formula	case	method	remark	result
added oxygen atom in amorphous Pd₈₀Si₂₀	in one cell, at the highest saddle of the easiest endless path, with nearby atoms Si 1.73, Si 1.96, Pd 2.24, Pd 2.26, Pd 2.32 Å away, without zero-point energy	PBEsol on rescaled r²SCAN geometries	not checked against measurements; for H in metallic glasses such barriers are mostly above the measured ones; a learned potential made the glass	activation energy of permeation (per atom, from triplet O2 gas) 0.33 eV; activation energy of diffusion 1.04 eV
added oxygen atom in amorphous Ti₃₅Al₁₅N₅₀	averaged over cells, excluding ZPE	RPBE on rescaled r²SCAN geometries	not checked against measurements; the glass itself settled at a saddle, which makes this unsure; one hop may have a higher saddle; leaves out a cell with no converged saddle; for H in metallic glasses such barriers are mostly above the measured ones; a learned potential made the glass	activation energy of permeation (per atom, from triplet O2 gas) -1.51 eV
added fluorine atom in amorphous Ta₅₀N₃₂O₁₈	single-cell result, rate-determining transition state of the easiest path percolating through the periodic cell, local environment Ta 1.99, Ta 2.12, N 2.28 Å, without zero-point energy	r²SCAN	not checked against measurements; for H in metallic glasses such barriers are mostly above the measured ones; a learned potential made the glass	activation energy of permeation (per atom, from F2 gas) -1.62 eV; activation energy of diffusion 2.58 eV
added sulfur atom in amorphous WN	single model, transition state limiting the easiest long-range path, neighbours N (1.62 Å), W (2.19 Å), W (2.19 Å), W (2.73 Å), ZPE not included	RPBE on rescaled r²SCAN geometries	not checked against measurements; for H in metallic glasses such barriers are mostly above the measured ones; a learned potential made the glass	activation energy of permeation (per atom, from triplet S2 gas) 4.53 eV; activation energy of diffusion 5.21 eV